First-principles data

| Compound | Space group | Method | Shear modulus (Hill average) [GPa] | Young's modulus (Hill average) [GPa] | Elastic constant C11 [GPa] | Elastic constant C12 [GPa] | Elastic constant C13 [GPa] | Elastic constant C33 [GPa] |
|---|---|---|---|---|---|---|---|---|
| trigonal SrMgCu<sub>2</sub>Zn<sub>2</sub> | No. 164 | PET-OMat-S (machine-learned potential) | 26.49 | 67.95 | 106.1 | 41.62 | 27.15 | 75.28 |